Calculations on the band of the Si-O stretch of O bonded to Mo and Si (mixed with the Mo-O stretch of O bonded to Mo and Si; motion of the slab's own bonds; one mode per cell) at the reacting site after the step O-H* + MoOCl4 → O-MoOCl3* + HCl on α-cristobalite SiO2(101) surface with 4.9 single silanol groups per nm² (slab model with a cell area of 1.6 nm²) with rev-vdW-DF2 (remark: the product may have lower forms) yield a mean length of the stretching bonds of 1.668 Å. With DFT (PBEsol), we obtain for the band of the Si-H stretch of SiH bonded to C and two Si (one mode per cell) at the reacting site after the step SiH4(g) → SiH3* + H* (at the two atoms of one dimer (bare Si and bare C)) on pristine Si(001)(2×1) (slab model with a cell area of 2.4 nm²) (remark: the product may have lower forms) a mean length of the stretching bonds of 1.510 Å.